Calculated properties

compound & space group & system & functional & remark & result \\
\hline
Ag2SiSe3 & Cc & - & r²SCAN & - & volume 23.8 Å³ per atom \\
delafossite LaCuO2 & R-3m & -3% biaxial strain in the (11-20) plane & vdW-DF & - & energy relative to the unstrained cell 19.17 meV/atom; mean in-plane stress, positive in tension -5.452 GPa \\
B4NP2Sb & P3m1 & - & HSE06 & - & calculated band gap 0.00 eV \\
CaSn2S3 (calcium tin sulfide) & P-3m1 & at 3 GPa & r²SCAN & - & onset of strong absorption (10 per μm) 1.985 eV; reflectance at 589 nm 38.68 %; refractive index at 589 nm 4.203; extinction coefficient at 589 nm 0.587; refractive index at 193 nm 1.140; extinction coefficient at 193 nm 2.130 \\
ordered Ge2.5Si1.5C3 & Cm & (001)-plane biaxial strain: -2% & r²SCAN & - & calculated band gap 0.00 eV \\
intermetallic Pt8Li & I4/mmm & with the lattice vectors of Pt8Cu & SOGGA & - & density of states within about 0.2 eV of the Fermi level 1.006 states/eV per atom \\
Sn2Ge2Si3 & R3m & (0001)-plane biaxial strain: -1.6% & BEEF-vdW & - & volume 25.2 Å³ per atom \\
SrCu2O2 & I41/amd & +0.75% uniaxial strain along [110] & PBEsol & - & electron effective mass 0.32 electron masses \\
Ni2SnSb (nickel tin antimonide) & P-6m2 & (11-20)-plane biaxial strain: +0.75% & r²SCAN & - & density of states within about 0.2 eV of the Fermi level 0.482 states/eV per atom; mean Fermi velocity 6.682 10⁵ m/s; energy relative to the unstrained cell 1.079 meV/atom; mean in-plane stress, positive in tension 1.357 GPa \\
SrCu2PF8 & P-1 & - & r²SCAN & - & formation energy -2.25 eV per atom \\
intermetallic W4Ir3RhCo2 & C2 & with the lattice vectors of Ru4Ir3RhCo2 & optB88-vdW+SOC & - & calculated band gap 0.00 eV \\
Mg3MnO4 (magnesium manganese oxide) & Cmmm & - & LDA & doubtful: it includes the strain energy of another functional's geometry & formation energy -2.62 eV per atom \\